Simulation summary

Q: What does rev-vdW-DF2 give for an adlayer of atomic Zn on W(110) (1.14 nm² cell) (remark: lies above a mixture of thinner and denser layers in rev-vdW-DF2)?
A: The work function of the adsorbate-covered surface at 10.5 per nm² is 4.48 eV, the Bader net charge per adsorbed species (mean) at 10.5/nm² is -0.06 e, the work function of the adsorbate-covered surface at 16.7 per nm² is 4.66 eV and the Bader net charge per adsorbed species (mean) at 16.7/nm² is -0.04 e.

Q: What does rev-vdW-DF2 give for atomic I overlayer on the Hf-N co-terminated (100) face of HfN (1.03 nm² cell) (remark: the program warned about an electronic state)?
A: The work function of the adsorbate-covered surface at 1.0 per nm² is 3.80 eV, the Bader net charge per adsorbed species (mean) at 1.0/nm² is -0.68 e, the work function of the adsorbate-covered surface at 1.9 per nm² is 4.26 eV, the Bader net charge per adsorbed species (mean) at 1.9/nm² is -0.64 e, the work function of the adsorbate-covered surface at 2.9 per nm² is 4.64 eV and the Bader net charge per adsorbed species (mean) at 2.9/nm² is -0.60 e.

Task: estimate the rev-vdW-DF2 result for a layer of atomic phosphorus adsorbed on the silicon-terminated (10-11) face of hexagonal MoSi2 (1.07 nm² cell).
Answer: work function of the adsorbate-covered surface at 0.9 per nm² 5.06 eV, Bader net charge per adsorbed species (mean) at 0.9/nm² -0.86 e, work function of the adsorbate-covered surface at 3.7 per nm² 5.01 eV, Bader net charge per adsorbed species (mean) at 3.7/nm² -0.83 e, work function of the adsorbate-covered surface at 5.6 per nm² 5.12 eV and Bader net charge per adsorbed species (mean) at 5.6/nm² -0.86 e

Task: estimate the r²SCAN on rescaled PBEsol geometries result for a freestanding 0.8-nm-thick (110)-oriented thin film of cobalt monoaluminide (CoAl) (space group Pm-3m) (4 atomic layers) (remark: this method missed its lab check on elements' work functions).
Answer: electron work function 4.92 eV

Q: What does r²SCAN+rVV10 give for pseudomorphic silver on aluminum (110) (3 monolayers)?
A: The work function, φ is 4.30 eV, the shortest adlayer–Al(substrate) interatomic distance, first adlayer is 2.76 Å, the abs(μ_spin) per atom (Hirshfeld, top layer) is 0.00 μ_B and the d-band centre of the outermost atomic layer, referenced to the Fermi energy is -4.29 eV.

Q: What does r²SCAN+rVV10 give for one Ga atom on free-standing graphene with a divacancy whose 4 rim atoms are replaced by N and O in turn (where it lands, in a periodic sheet of 70 atoms)?
A: The vacuum level on the atom's side minus Fermi level is 3.94 eV.

Q: What does rev-vdW-DF2 give for bromine adatom layer on the silicon-terminated Mo3Si(110) surface (1.35 nm² cell) (remark: the surface itself rearranges; at best metastable in rev-vdW-DF2)?
A: The work function of the adsorbate-covered surface at 11.1 per nm² is 5.25 eV and the Bader net charge per adsorbed species (mean) at 11.1/nm² is -0.47 e.

Q: What does r²SCAN+rVV10 give for Sc single atom on pristine 1T-phase TiS2 monolayer, free-standing (where it lands, in a periodic sheet of 48 atoms)?
A: The vacuum level on the atom's side minus Fermi level is 4.54 eV.

Q: What does rev-vdW-DF2 give for adsorbed layer of Cl atoms on Pt(111) (1.29 nm² cell)?
A: The work function of the adsorbate-covered surface at 0.8 per nm² is 5.82 eV, the Bader net charge per adsorbed species (mean) at 0.8/nm² is -0.27 e, the work function of the adsorbate-covered surface at 3.1 per nm² is 5.66 eV, the Bader net charge per adsorbed species (mean) at 3.1/nm² is -0.29 e, the work function of the adsorbate-covered surface at 4.7 per nm² is 5.95 eV and the Bader net charge per adsorbed species (mean) at 4.7/nm² is -0.29 e.

Q: What does rev-vdW-DF2 give for CHC(ads) on Rh(211) (1.07 nm² cell) (remark: the surface itself rearranges)?
A: The work function of the adsorbate-covered surface at 8.4 per nm² is 3.93 eV, the Bader net charge per adsorbed species (mean) at 8.4/nm² is -0.45 e, the work function of the adsorbate-covered surface at 9.4 per nm² is 3.96 eV, the Bader net charge per adsorbed species (mean) at 9.4/nm² is -0.44 e, the work function of the adsorbate-covered surface at 11.2 per nm² is 4.52 eV and the Bader net charge per adsorbed species (mean) at 11.2/nm² is -0.39 e.

Q: What does RPBE on rescaled r²SCAN geometries give for a free-standing 0.73 nm thick (111) film of Mo (space group Im-3m) (8 atomic layers) (remark: this method missed its lab check on elements' work functions)?
A: The electron work function is 3.92 eV.

Task: estimate the RPBE//r²SCAN+rVV10 result for initially bare Al(100), after adsorbing 12.6 Cl per nm² (1.27 nm² cell) (remark: a rebuilt layer, which a real surface needn't reach; r2SCAN+rVV10 missed its lab check on level shifts).
Answer: E_vac − E_F 5.52 eV and work function change relative to the unmodified surface 1.28 eV

Task: estimate the rev-vdW-DF2 result for CHC(ads) on Ru(10-15) (1.35 nm² cell) (remark: at best metastable in rev-vdW-DF2).
Answer: work function of the adsorbate-covered surface at 10.3 per nm² 3.60 eV and Bader net charge per adsorbed species (mean) at 10.3/nm² -0.59 e

Task: estimate the rev-vdW-DF2//r²SCAN+rVV10 result for bare TaN(100) in the cubic structure following oxygen adsorption, 20.8 × 10¹⁴ cm⁻² O added (0.77 nm² cell) (remark: a rebuilt layer, which a real surface needn't reach; r2SCAN+rVV10's magnetism here may be an artefact; the slab may be too thin; the starting surface has a lower form).
Answer: E_vac − E_F 4.58 eV and work function change relative to the unmodified surface 1.06 eV

Task: estimate the rev-vdW-DF2 result for adsorbed layer of H atoms on Ir(111) (1.03 nm² cell).
Answer: work function of the adsorbate-covered surface at 15.5 per nm² 5.59 eV, Bader net charge per adsorbed species (mean) at 15.5/nm² -0.04 e, work function of the adsorbate-covered surface at 17.4 per nm² 5.41 eV, Bader net charge per adsorbed species (mean) at 17.4/nm² -0.05 e, work function of the adsorbate-covered surface at 21.3 per nm² 5.05 eV and Bader net charge per adsorbed species (mean) at 21.3/nm² -0.05 e

Q: What does PBEsol on rescaled r²SCAN geometries give for a free-standing 1.06 nm thick (110) film of IrAl (space group Pm-3m) (5 atomic layers, with 7.9 F atoms/nm² adsorbed in an ordered layer on the top face) (remark: this method missed its lab check on elements' work functions)?
A: The average work function of the top and bottom surfaces is 5.59 eV.